DFT results

PBEsol on HSE06 geometries gives W(i) in elemental silicon-I (charge +1, spin 1/2, about C3v symmetry, nucleus: Si with 4 Si at 2.35 to 2.37 Å, 5.93 Å from the atom with the most spin, mean of 3 alike) (remark: sensitive to the k-mesh) a Voronoi spin population of the atom of 0.008 electrons.